titanium trialuminide in I4/mmm, tetragonal, randomly placed Ti atoms on Al sites, D022 structure, 12.0 per 100 lattice sites (16% of the Al sites), ferromagnetic starting moments; PBEsol (remark: from only two cells; relaxed without spin); DOS at E_F 0.75 states/(eV atom)